DFT results

HfPtSe$_{2}$Te$_{2}$ in #10 was studied in r2SCAN, where its E$_{form}$ equals -0.72 eV per atom.
Within MACE-MPA-0 (machine-learned potential), Pb$_{2}$Sn$_{2}$S$_{3}$Se in #6 is found to have an E$_{form}$ of -0.48 eV per atom.
defect chalcopyrite HgGa2Se4 in I-4 was studied in PBEsol, where its E$_{form}$ equals -0.50 eV per atom.
CrTi$_{3}$MoN$_{5}$ in #107 was studied in PET-OMat-S (machine-learned potential) (remark: not the ground state), where its E$_{form}$ equals -1.20 eV per atom.
InGa3Al2As6 in Cm was studied in WC (remark: doubtful: it includes the strain energy of another functional's geometry), where its E$_{form}$ equals -0.33 eV per atom.
Within PBE, MgCuPCl in #119 is found to have an E$_{form}$ of -0.49 eV per atom.
Within r2SCAN, HgSTe$_{4}$ in #59 (remark: doubtful) is found to have an E$_{form}$ of 0.16 eV per atom.
Within LDA, IrSe2 in P-3m1 is found to have an E$_{form}$ of -0.29 eV per atom.
Within LDA, HfNbGe$_{2}$O$_{8}$ in #119 (remark: doubtful: it includes the strain energy of another functional's geometry) is found to have an E$_{form}$ of -2.57 eV per atom.
GeBi$_{3}$SbS$_{7}$ in #156 was studied in rev-vdW-DF2, where its E$_{form}$ equals -0.42 eV per atom.
Within MACE-MPA-0 (machine-learned potential), TiFe$_{2}$C in #225 is found to have an E$_{form}$ of 0.41 eV per atom.
BiSbS$_{3}$ in #12 was studied in TPSS (remark: doubtful: it includes the strain energy of another functional's geometry), where its E$_{form}$ equals -0.28 eV per atom.
Within PBE, Hf3Ni4Ge2Si2 in Immm is found to have an E$_{form}$ of -0.78 eV per atom.
Within r2SCAN, Heusler TiRu$_{2}$Al is found to have an E$_{form}$ of -0.84 eV per atom.
In the lab, SiC (phase not stated) shows a formation enthalpy of -65.3 kJ/mol, or -0.338 eV/atom (298 K, marked uncertain). Within LDA, 27R-silicon carbide in #160 (remark: doubtful: it includes the strain energy of another functional's geometry) is found to have an E$_{form}$ of -0.28 eV per atom.
CsKNiF$_{6}$ in #216 was studied in PBE, where its E$_{form}$ equals -2.22 eV per atom.
Within PBEsol, SrCaTiSnO$_{6}$ in #99 is found to have an E$_{form}$ of -2.74 eV per atom.
In experiments on TiN (cubic, Fm-3m), the formation enthalpy is -338.1 kJ/mol (298 K). Within PET-OMat-S (machine-learned potential), TiN (titanium mononitride) in #187 is found to have an E$_{form}$ of -1.47 eV per atom.
Within PW91, ZnWF$_{6}$ in #148 is found to have an E$_{form}$ of -2.26 eV per atom.
Within PBE+D3(BJ), CaZn$_{5}$O$_{6}$ in #146 (remark: doubtful: it includes the strain energy of another functional's geometry) is found to have an E$_{form}$ of -1.67 eV per atom.
Within PET-OMat-S (machine-learned potential), Hf2Zr5N7 in C2/m (C2/m order with 33% unlike pairs) is found to have an E$_{form}$ of -1.82 eV per atom.
Within PET-OMat-S (machine-learned potential), Pb$_{2}$HfTiS$_{6}$ in #38 is found to have an E$_{form}$ of -0.94 eV per atom.
Within rSCAN, NbMoN$_{2}$ in #174 (remark: doubtful: it includes the strain energy of another functional's geometry) is found to have an E$_{form}$ of -0.86 eV per atom.
Bi$_{3}$Se$_{2}$S in #164 was studied in SCAN (remark: doubtful: it includes the strain energy of another functional's geometry), where its E$_{form}$ equals -0.08 eV per atom.
An isolated sheet of ordered W$_{0.5}$Mo$_{0.5}$Te$_{2}$ was studied in PBE, where its E$_{form}$ equals -0.17 eV per atom.
Within PBE, Fe$_{2}$BSb in #4 is found to have an E$_{form}$ of 0.19 eV per atom.
ordered Ga$_{0.625}$Al$_{0.375}$N in #156 was studied in r2SCAN, where its E$_{form}$ equals -1.01 eV per atom.
Within PBE+D3(BJ), CuAl$_{3}$ in #164 is found to have an E$_{form}$ of -0.03 eV per atom.
AlCo$_{6}$InN$_{2}$ in #123 was studied in PET-OMat-S (machine-learned potential), where its E$_{form}$ equals -0.18 eV per atom.
NiPd in #166 was studied in MACE-MPA-0 (machine-learned potential), where its E$_{form}$ equals 0.07 eV per atom.
Within SevenNet-l3i5 (machine-learned potential), Li$_{2}$NbBiO$_{6}$ in #146 is found to have an E$_{form}$ of -1.80 eV per atom.
CuSnO$_{3}$ (copper(II) stannate) in #148 was studied in TPSS (remark: not the ground state; doubtful: it includes the strain energy of another functional's geometry), where its E$_{form}$ equals -1.15 eV per atom.